compound & space group & system & functional & result \\
\hline
ZrV4W & F-43m & at 9 GPa & PBEsol & atomic volume 14 A^3/atom \\
cubic TiRuTe & F-43m & - & vdW-DF3-opt1 & atomic volume 19 A^3/atom \\
hexagonal Sc3NiGa3Si2 & P-62m & - & PBEsol & compression modulus 111 GPa \\
Ca3YSc2Pt6 & C2 & - & SevenNet-l3i5 (machine-learned potential) & polycrystalline transverse sound velocity 1.615 km s⁻¹; Debye temperature Θ_D from the average sound velocity 195.1 K \\